Calculated properties

Crystal  System  Theory  Remark  Initial-state O 1s binding energy relative to the average for oxygen in the defect-free film [eV]  Initial-state chemical shift of the O 1s XPS binding energy from the same atom's defect-free value [eV]
low-density non-crystalline InGaZnO4 (mass density 5.24 g/cm³)  O atom (bonded to 2 In and 1 Zn; to 2 In and 2 Zn without the defect; 2.39 Å from the defect) at an O vacancy holding one H (charge -1; as H on metal; the missing O was bonded to 2 In and 1 Zn; nearest metals In at 1.6 Å, In at 1.8 Å, Zn at 2.2 Å, Zn at 2.6 Å and In at 3.4 Å)  DFT-r2SCAN  not checked against measurements; a learned potential made the glass; metals trap two of the electrons, and in HSE06 such forms are almost never as stable as charge +1; without the cell's charged background, about 0.2 eV higher per unit of positive charge; with the core hole its sign may differ  -0.32  -0.32